When the H2/Ru(0001) adsorption system is calculated with detailed balance with unit sticking on rev-vdW-DF2 (remark: this method missed its lab check on binding energies), the common logarithm of the desorption rate coefficient k_des in s⁻¹ at 200 °C is 9.1, the common logarithm of the desorption rate coefficient k_des in s⁻¹ at 300 °C is 9.9 and the common logarithm of the desorption rate coefficient k_des in s⁻¹ at 400 °C is 10.5.
We ran detailed balance with unit sticking on r²SCAN+rVV10//rev-vdW-DF2 on Co(CO)3(NO)/CoSi(100) with mixed Co/Si termination (remark: the same calculation in rev-vdW-DF2 missed its lab check on binding energies; a pose with a barely broken bond is lower; some starts fell apart, so it may be short-lived; the slab's lower magnetic state isn't used) and found that its common logarithm of the desorption rate coefficient k_des in s⁻¹ at 200 °C is -5.4, its common logarithm of the desorption rate coefficient k_des in s⁻¹ at 300 °C is -1.1 and its common logarithm of the desorption rate coefficient k_des in s⁻¹ at 400 °C is 1.8.
When adsorbed acacH on Rh(111) (Hacac: acetylacetone (enol)) is calculated with detailed balance with unit sticking on rev-vdW-DF2 (remark: this method missed its lab check on binding energies), the common logarithm of the desorption rate coefficient k_des in s⁻¹ at 200 °C is 3.0, the common logarithm of the desorption rate coefficient k_des in s⁻¹ at 300 °C is 5.9 and the common logarithm of the desorption rate coefficient k_des in s⁻¹ at 400 °C is 7.9.
When CH3* on the Si-terminated hexagonal MoSi2(10-11) surface is calculated with detailed balance with unit sticking on rev-vdW-DF2 (remark: this method missed its lab check on binding energies), the common logarithm of the desorption rate coefficient k_des in s⁻¹ at 200 °C is -8.9, the common logarithm of the desorption rate coefficient k_des in s⁻¹ at 300 °C is -4.5 and the common logarithm of the desorption rate coefficient k_des in s⁻¹ at 400 °C is -1.5.
When C2H4 adsorbed on Mo(111) is calculated with detailed balance with unit sticking on optB88-vdW//rev-vdW-DF2 (remark: the same calculation in rev-vdW-DF2 missed its lab check on binding energies), the common logarithm of the desorption rate coefficient k_des in s⁻¹ at 200 °C is 0.9, the common logarithm of the desorption rate coefficient k_des in s⁻¹ at 300 °C is 3.6 and the common logarithm of the desorption rate coefficient k_des in s⁻¹ at 400 °C is 5.5.
We ran detailed balance with unit sticking on r²SCAN+rVV10//rev-vdW-DF2 on CH3Br/β-Mo2N(001) (mixed Mo/N termination) (remark: the same calculation in rev-vdW-DF2 missed its lab check on binding energies) and found that its common logarithm of the desorption rate coefficient k_des in s⁻¹ at 200 °C is 5.6, its common logarithm of the desorption rate coefficient k_des in s⁻¹ at 300 °C is 7.1 and its common logarithm of the desorption rate coefficient k_des in s⁻¹ at 400 °C is 8.2.
When SiH2I2 adsorbed on Si-terminated Mo3Si(110) is calculated with detailed balance with unit sticking on rev-vdW-DF2 (remark: this method missed its lab check on binding energies; some starts fell apart, so it may be short-lived), the common logarithm of the desorption rate coefficient k_des in s⁻¹ at 200 °C is -2.1, the common logarithm of the desorption rate coefficient k_des in s⁻¹ at 300 °C is 1.3 and the common logarithm of the desorption rate coefficient k_des in s⁻¹ at 400 °C is 3.6.
When CO/RhAl(110) with mixed Al/Rh termination is calculated with detailed balance with unit sticking on optB88-vdW//rev-vdW-DF2 (remark: the same calculation in rev-vdW-DF2 missed its lab check on binding energies), the common logarithm of the desorption rate coefficient k_des in s⁻¹ at 200 °C is -2.9, the common logarithm of the desorption rate coefficient k_des in s⁻¹ at 300 °C is 0.3 and the common logarithm of the desorption rate coefficient k_des in s⁻¹ at 400 °C is 2.5.